Calculated properties

* 6H-SiC [P63mc], started as P63mc (form 2): GGA-PBE relative energy vs. the R3m polymorph -0.02 meV atom⁻¹